Calculated properties

transition-state theory on RPBE with r²SCAN+rVV10's prefactor gives stepped Mo(110) with a single Mo adatom and a close-packed step having Mg at every second edge position (remark: the same calculation in r2SCAN+rVV10 missed its lab check on barriers; the adatom is metastable, as it's lower once it enters or rearranges the surface; the added element's arrangement is assumed) a rate per path of hopping on the terrace (25 °C) of 210 s⁻¹, a rate per path of hopping on the terrace (100 °C) of 21000 s⁻¹, a rate per path of hopping on the terrace (250 °C) of 4e+06 s⁻¹ and a rate per path of hopping on the terrace (400 °C) of 7.3e+07 s⁻¹.
transition-state theory on RPBE gives a single adatom of Ag at a step of type A (square microfacet) on Co(0001) (remark: the same calculation in r2SCAN+rVV10 missed its lab check on barriers; only a scale, as the barrier is under 3 kT) a rate per path of hopping on the terrace (25 °C) of 1.6e+11 s⁻¹, a rate per path of hopping on the terrace (100 °C) of 2.2e+11 s⁻¹, a rate per path of hopping on the terrace (250 °C) of 3.2e+11 s⁻¹ and a rate per path of hopping on the terrace (400 °C) of 3.9e+11 s⁻¹.
transition-state theory on RPBE with r²SCAN+rVV10's prefactor gives a lone Au adatom at a step of Cu(100) whose edge runs along a close-packed row (remark: the same calculation in r2SCAN+rVV10 missed its lab check on barriers) a rate per path of hopping on the terrace (25 °C) of 29000 s⁻¹, a rate per path of hopping on the terrace (100 °C) of 1.1e+06 s⁻¹, a rate per path of hopping on the terrace (250 °C) of 6.8e+07 s⁻¹ and a rate per path of hopping on the terrace (400 °C) of 6.8e+08 s⁻¹.
transition-state theory on r²SCAN+rVV10 with PBEsol's prefactor gives a single Cu adatom at an A step (with a square microfacet) of Ru(0001) (remark: this method missed its lab check on barriers; the slab's magnetism may be an artefact; only a scale, as the barrier is under 3 kT) a rate per path of hopping on the terrace (250 °C) of 1.3e+11 s⁻¹ and a rate per path of hopping on the terrace (400 °C) of 2.4e+11 s⁻¹.
transition-state theory on PBEsol with r²SCAN+rVV10's prefactor predicts that stepped Ir(100) with a close-packed step and a single Ir adatom (remark: the same calculation in r2SCAN+rVV10 missed its lab check on barriers) has a rate per path of hopping on the terrace (25 °C) of 4e-08 s⁻¹, a rate per path of hopping on the terrace (100 °C) of 0.00036 s⁻¹, a rate per path of hopping on the terrace (250 °C) of 11 s⁻¹ and a rate per path of hopping on the terrace (400 °C) of 3600 s⁻¹.
transition-state theory on RPBE with PBEsol's prefactor gives a single adatom of Cu at a step of type A (square microfacet) on Pt(111) (remark: the same calculation in r2SCAN+rVV10 missed its lab check on barriers; only a scale, as the barrier is under 3 kT) a rate per path of hopping on the terrace (400 °C) of 1.4e+11 s⁻¹.
transition-state theory on PBEsol gives a single Rh adatom at an Sb-substituted A-type step of Rh(111), with every second edge atom replaced by Sb (remark: the same calculation in r2SCAN+rVV10 missed its lab check on barriers; the adatom is metastable, as it's lower once it enters or rearranges the surface; the added element's arrangement is assumed) a rate per path of hopping on the terrace (25 °C) of 6.3e+09 s⁻¹, a rate per path of hopping on the terrace (100 °C) of 2e+10 s⁻¹ and a rate per path of hopping on the terrace (250 °C) of 7.2e+10 s⁻¹.
transition-state theory on PBEsol with r²SCAN+rVV10's prefactor predicts that a lone Cu adatom at a step of Al(100) whose edge runs along a close-packed row (remark: the same calculation in r2SCAN+rVV10 missed its lab check on barriers) has a rate per path of hopping on the terrace (25 °C) of 2.7e-05 s⁻¹, a rate per path of hopping on the terrace (100 °C) of 0.079 s⁻¹, a rate per path of hopping on the terrace (250 °C) of 700 s⁻¹ and a rate per path of hopping on the terrace (400 °C) of 110000 s⁻¹.